## barium indate (C2/c), Pb atom occupying an In lattice site, 1 of 8 replaced
SG4 results
substitutional energy: 1.56 eV

## Ag8In3 (C2/m)
HSE06 results
density of states within about 0.4 eV of the Fermi energy: 0.238 states/eV per atom